DFT results

r2SCAN+rVV10 predicts that CdBe2Te3 (Cc) has a ΔE$_f$ of -0.46 eV/atom.